{"compound": "CuAlAsCl", "space_group": "R3m", "method": "LDA", "remark": "doubtful", "density of states within about 0.2 eV of the Fermi level [states/eV per atom]": 0.183, "mean Fermi velocity [10⁵ m/s]": 7.884}
{"compound": "HfSiCSn", "space_group": "Pmm2", "method": "GGA-PBEsol", "density of states within about 0.2 eV of the Fermi level [states/eV per atom]": 0.693}